Calculated properties

Compound, Symmetry, System, Theory, Result, lab value
Hf2MoSi2, P4/mbm, (211) surface, DFT-r2SCAN, work function Φ 4.13 eV, -
Pb3TiO5, P4mm, -, DFT-HSE06, net magnetization 0.00 μ_B/atom, -
Sc6Cu2O (110) surface, P21/c, -, DFT-r2SCAN, work function Φ 3.22 eV, -
LaGaSe2, Pm, -, the RPA on the bulk modulus (on r2SCAN's orbitals), bulk modulus K calculated within the RPA 69 GPa, -
AgIn4GaSe8, P-42m, -, r2SCAN+rVV10, volume per atom 27.8 A^3/atom, -
P2S3 (diphosphorus trisulfide), P21/c, -, r2SCAN+rVV10, shear elastic modulus 13 GPa; elastic modulus 31 GPa, -
ordered Sn0.5Ge0.5O2, Cmmm, -, DFT-r2SCAN, ρ_calc 6.60 g/cm^3; energy relative to the most stable decomposition products 49 meV/atom; cohesive energy (E_coh) 4.84 eV atom⁻¹, -
Ca6Mg2O, Fm-3m, -, r2SCAN+rVV10, incompressibility 30 GPa, -
Li5ScO4, P2/m, -, DFT-r2SCAN, volume per atom 8.7 A^3/atom, -
BiCoC3O3, I41/amd, "scheme: MBD-FI, parts: molecules", HSE06 without dispersion (on r2SCAN+rVV10's structures), dispersion-uncorrected HSE06 lattice energy -46.6 kJ/mol, -
zinc-blende CdTe, F-43m, -, r2SCAN+rVV10, incompressibility 42 GPa, bulk modulus 42.9 GPa
Fe3CoGa (001) surface, Cm, -, r2SCAN+rVV10, surface energy γ 2.40 J/m², -